Simulation summary

r2SCAN+SOC run on trigonal Y2C (yttrium hypocarbide) (P-3m1, #164), (11-20) face, 5.3 Å film (remark: doubtful: it includes the strain energy of another functional's geometry) finished: γ_surf = 1.34 J/m²